At the r2SCAN level, substitutionally Al-doped w-CdSe (P6₃mc), Al_Cd at 2.78% site fraction of the Cd sublattice, 4.9×10²⁰ cm⁻³ (neutral impurity centers of point symmetry 3m, periodically repeated, lattice vectors from the r2SCAN+rVV10 pristine crystal) (remark: not checked against measurements) shows a ⟨dNN⟩ around Al of 2.428 angstrom, a shortest bond length around Al of 2.426 angstrom, a longest first-neighbour distance around the aluminum atom of 2.428 angstrom, a magnitude of the Al off-centring from the lattice site of 0.00 angstrom and an average nearest-neighbor distance of the replaced atom in the undoped crystal of 2.642 angstrom.
At the r2SCAN level, Al-substituted 4H-SiC (P63mc, dopant concentration 3.8×10²⁰ cm⁻³, 0.781% of C positions) (periodic array of neutral dopants, site beside 4 Si (quasi-cubic), at the undoped r2SCAN lattice, site symmetry 3m) (remark: not checked against measurements; another form is close in energy, and other methods may prefer it) shows a ⟨dNN⟩ around Al of 2.202 angstrom, a shortest bond length around Al of 2.175 angstrom, a longest first-neighbour distance around the aluminum atom of 2.211 angstrom, a magnitude of the Al off-centring from the lattice site of 0.05 angstrom, a net magnetic moment per dopant of 1 μB and an average nearest-neighbor distance of the replaced atom in the undoped crystal of 1.887 angstrom.